Calculated properties

(100)-oriented tetragonal Fe4Al3Ge surface (P4/mmm), Al3Ge-terminated, with 4 Fe beneath and, on the other side, terminated by 4 Fe, with Al3Ge beneath by r2SCAN meta-GGA → mean surface energy 1.97 J/m², mean tensile surface stress averaged over directions 2.0 N/m
(100)-oriented tetragonal TiPd6In surface (P4/mmm), TiPd2In-terminated, with 4 Pd beneath and, on the other side, terminated by 4 Pd, with TiPd2In beneath by r2SCAN meta-GGA → mean surface energy 1.80 J/m², mean tensile surface stress averaged over directions 1.8 N/m
(10-11)-oriented rhombohedral Ba7Sn(BO3)6 surface (R-3), BO-terminated, with BaO2 beneath and, on the other side, Ba-terminated, with 2 O beneath by r2SCAN meta-GGA → mean surface energy 0.78 J/m², filled surface states above valence top 0.53 eV, mean tensile surface stress averaged over directions 0.2 N/m
AgCuHgGeTe4 (I-4), (101) surface, ending in half a plane of Te over Hg and, on the other side, ending in half a plane of Te over Ag by r²SCAN+rVV10 → mean surface energy 0.50 J/m², mean tensile surface stress averaged over directions 0.6 N/m
(110)-oriented orthorhombic Sc2TaRu3 surface (Cmmm), terminated by a half-occupied layer of Sc, with Ru and Sc beneath and, on the other side, terminated by a half-occupied layer of Sc, with Ru and Ta beneath by r2SCAN meta-GGA → mean surface energy 2.59 J/m², mean tensile surface stress averaged over directions 1.3 N/m
(10-10)-oriented hexagonal DyPdZn surface (P-62m), terminated by a half-occupied layer of Zn, with Pd beneath and, on the other side, terminated by a half-occupied layer of Zn, with DyPdZn beneath by r2SCAN meta-GGA → mean surface energy 1.32 J/m², mean tensile surface stress averaged over directions 0.4 N/m
(0001)-oriented rhombohedral Bi8Se3 surface (R-3m), Bi-terminated, with Bi and Se beneath and, on the other side, Bi-terminated, with Bi, Bi, Bi and Se beneath by r²SCAN+rVV10 → mean surface energy 0.27 J/m², mean tensile surface stress averaged over directions 0.8 N/m
(0001)-oriented hexagonal GdAuSn surface (P63mc), terminated by a half-occupied layer of Gd, with Au beneath and, on the other side, terminated by a half-occupied layer of Gd, with Sn beneath by r2SCAN meta-GGA → mean surface energy 1.23 J/m², mean tensile surface stress averaged over directions -0.1 N/m
ZrNi2P2 (I4/mmm), (101) surface, ending in Ni over P and, on the other side, ending in Zr over Ni by r2SCAN meta-GGA → mean surface energy 1.24 J/m², mean tensile surface stress averaged over directions 1.2 N/m
(110)-oriented cubic RbMg4Mn6O15 surface (Im-3m), terminated by RbMg2O2 (out of RbMg2O3), with 2 Mn beneath and, on the other side, terminated by O (out of RbMg2O3), with 2 Mn beneath by r2SCAN meta-GGA → mean surface energy 1.47 J/m², mean tensile surface stress averaged over directions 0.3 N/m
(100)-oriented orthorhombic La2NiCuGe4 surface (Amm2), LaNiGe2-terminated, with LaCuGe2 beneath and, on the other side, LaCuGe2-terminated, with LaNiGe2 beneath by r2SCAN meta-GGA → mean surface energy 1.06 J/m², mean tensile surface stress averaged over directions 1.9 N/m
(0001)-oriented hexagonal Ti5Sn3 surface (P63/mcm), Ti3Sn3-terminated, with 2 Ti beneath and, on the other side, terminated by 2 Ti, with Ti3Sn3 beneath by r2SCAN meta-GGA → mean surface energy 1.60 J/m², mean tensile surface stress averaged over directions 1.5 N/m
(0001)-oriented rhombohedral Sc4PtZn2Ga surface (R-3m), terminated by a half-occupied layer of Zn, with Sc beneath by r2SCAN meta-GGA → mean surface energy 1.51 J/m², mean tensile surface stress averaged over directions 1.9 N/m
(100)-oriented tetragonal Sr2AuGa7 surface (P4mm), SrAuGa3-terminated, with SrGa4 beneath and, on the other side, SrGa4-terminated, with SrAuGa3 beneath by r2SCAN meta-GGA → mean surface energy 0.81 J/m², mean tensile surface stress averaged over directions 1.8 N/m
(010)-oriented monoclinic MnAl2Se2S2 surface (C2), terminated by a half-occupied layer of Al, with 2 Se beneath and, on the other side, terminated by a half-occupied layer of Al, with 2 S beneath by r2SCAN meta-GGA → mean surface energy 0.81 J/m², filled surface states above valence top 1.79 eV, mean tensile surface stress averaged over directions -0.3 N/m
(10-10)-oriented hexagonal YRh5 surface (P6/mmm), Rh-terminated, with 2 Rh beneath and, on the other side, YRh-terminated, with Rh beneath by r2SCAN meta-GGA → mean surface energy 1.92 J/m², mean tensile surface stress averaged over directions 0.4 N/m